Formula  Case  Functional  r_min(Si-Co), measured from the antisite atom [angstrom]  Shortest Si-Si bond length at the antisite atom [angstrom]  Bader charge of the Si antisite [e]  V_Voronoi of the Si antisite atom [Å³]
Si substituting for Co at the Σ9 (221)[1-10] symmetric tilt grain boundary in fluorite CoSi2  lowest-energy site, one antisite per 1.27 nm²  r2SCAN meta-GGA  2.35  2.36  -0.22  13.8